Compound, Symmetry, Method, Net moment [μB/atom]
AlIrRhZr, No. 216, DFT-r2SCAN, 0.10